{"formula": "Mg4IrRhSn2", "sg": "P-6m2, No. 187", "case": "cobalt-for-rhodium substitution, 1-in-4 replacement", "xc": "r2SCAN+rVV10", "substitutional energy [eV]": 1.70}
{"formula": "L12 FePd3", "sg": "Pm-3m, No. 221", "case": "lead-for-palladium substitution, 1-in-24 replacement", "xc": "r²SCAN", "substitutional energy [eV]": 0.37}
{"formula": "Ba2Sn3S8", "sg": "C2/m, No. 12", "case": "selenium-for-sulfur substitution (site 2 of 3), 1-in-16 replacement", "xc": "MACE-MPA-0 (machine-learned potential)", "substitutional energy [eV]": 0.04}
{"formula": "L12 MnPt3", "sg": "Pm-3m", "case": "Ge substituting for Mn, 1 in 8", "xc": "GGA-PBEsol", "substitutional energy [eV]": 0.24}